DFT results

Nb8Co (I4/mmm, #139) by r2SCAN → lowest zone-center optical phonon frequency (negative if imaginary) 106.5 1/cm